{"compound": "Sr2SnGeP4", "space_group": "I-4", "method": "MACE-MPA-0 (machine-learned potential)", "remark": "doubtful: the cell is unstable against strain in DFT", "C11 [GPa]": 110.1, "C12 [GPa]": 55.70, "C13 [GPa]": 36.04, "C33 [GPa]": 49.65, "C44 [GPa]": 11.67}
{"compound": "calcium tin selenide CaSn2Se3", "space_group": "P-3m1", "method": "mTASK", "calculated smallest direct gap [eV]": 1.183}
{"compound": "LaPd4Al3", "space_group": "C2/m", "system": "+2% biaxial strain in the (0001) plane", "method": "HSE06", "electronic DOS in a window of about ±0.2 eV centered on the Fermi energy [states/eV per atom]": 0.378}
{"compound": "Mg2Zn5S5Se2", "space_group": "Cm", "method": "PBEsol", "directionally averaged hole effective mass (harmonic mean) [m₀]": 0.421, "median of the optical transition energies [eV]": 5.925}